When an O atom (neighbours In at 2.21 Å (which has 5 O), In at 2.29 Å (5 O), In at 2.31 Å (5 O), In at 2.39 Å (5 O); 1.84 Å from the defect) at an O vacancy (charge +2; the missing O was bonded to 4 In and 1 Zn; nearest metals In at 2.3 Å, In at 2.3 Å, Zn at 2.4 Å, In at 2.4 Å and In at 2.5 Å) in indium zinc oxide (amorphous, 2 In per 1 Zn) (broadening of 1 eV, energy axis shifted so the ZnO peak matches experiment) is calculated with r²SCAN with a full core hole (remark: not checked against measurements; a learned potential made the glass), the peak absorption cross section at the oxygen K edge (1st peak out of 3) is 1.11 Mb, the O K-edge absorption cross section at the 2nd of 3 peaks is 0.78 Mb and the O K-edge XAS peak height (absolute cross section, 3rd of 3 peaks) is 0.36 Mb.
When an O atom (of a hydroxyl; neighbours Ga at 1.86 Å (which has 4 O), Zn at 2.02 Å (4 O); H at 0.986 Å; 0.99 Å from the defect) at interstitial H (charge +1; as a hydroxyl; nearest metals Ga at 2.3 Å, Ga at 2.3 Å, Zn at 2.4 Å, Ga at 2.7 Å and Zn at 3.0 Å) in gallium zinc oxide (amorphous, 1 Ga per 1 Zn) (broadening of 1 eV, energy axis shifted so the ZnO peak matches experiment) is calculated with LAK with a full core hole on r²SCAN geometries (remark: not checked against measurements; a learned potential made the glass; includes a lasting rearrangement of the glass), the peak absorption cross section at the oxygen K edge (1st peak out of 2) is 1.24 Mb and the O K-edge absorption cross section at the 2nd of 2 peaks is 1.38 Mb.
When an O atom (of a hydroxyl; neighbours In at 2.09 Å (which has 5 O), In at 2.18 Å (5 O); H at 0.968 Å; 0.97 Å from the defect) at interstitial H (charge +1; as a hydroxyl; nearest metals In at 2.5 Å, In at 2.6 Å, Ga at 2.9 Å, In at 3.2 Å and In at 3.5 Å) in low-density a-InGaZnO4 (ρ = 5.53 g/cm³) (broadening of 1 eV, energy axis shifted so the ZnO peak matches experiment) is calculated with r²SCAN with a full core hole (remark: not checked against measurements; a learned potential made the glass), the peak absorption cross section at the oxygen K edge (1st peak out of 3) is 1.34 Mb, the O K-edge absorption cross section at the 2nd of 3 peaks is 0.76 Mb and the O K-edge XAS peak height (absolute cross section, 3rd of 3 peaks) is 0.59 Mb.